Computed values

| crystal | system | theory | remark | activation barrier (from the adsorbed state) [eV] | transition-state energy (relative to the separated reactants) [eV] | reverse barrier (from the adsorbed products) [eV] |
|---|---|---|---|---|---|---|
| amorphous SiO2 surface bearing 4.1 OH per square nanometre | etch step (*O)3SiF + HF(g) + NH3(g) → (*O)2SiF2 + *OH + NH3(g) (HF breaking the Si-O back bond, with NH3 as the proton's relay), initial Si site coordination: 1 F at 1.59 Å + 3 O at 1.60/1.63/1.63 Å, A_cell = 1.45 nm² | RPBE//r²SCAN+rVV10 | r2SCAN+rVV10 missed its lab check on barriers; one patch of a glass that a learned potential made; one site of one small amorphous model; the reference surface relaxed to a lower form; the surface is metastable, as it has a lower form | 0.80 | -0.25 | 0.66 |